Calculated properties

rhombohedral ordered AlAs0.5Sb0.5 (#160), +2.4% shear strain between [0001] and [1-100] by GGA-PBEsol -> elastic strain energy 1.334 meV/atom, shear stress σs 0.679 GPa
orthorhombic Fe3Pt4Ni5 (#47), -1.2% uniaxial strain along [001] by MACE-MPA-0 (machine-learned potential) -> elastic strain energy 1.072 meV/atom, uniaxial stress σ (positive in tension) -2.197 GPa